First-principles data

Zr2H2O3 in R-3m / perturbation theory for the Raman spectrum (r2SCAN, on vdW-DF3-opt2's modes) / absolute Raman efficiency of the dominant line in the 700–1400 cm⁻¹ window: 379.7 10⁻⁹ per cm and steradian / area fraction of the most intense Raman band in the 700–1400 cm⁻¹ range among all bands above 50 cm⁻¹ (excluding longitudinal modes): 24 % / total Raman scattering efficiency in the 700–1400 cm⁻¹ range (excluding LO modes): 660.1 10⁻⁹ per cm and steradian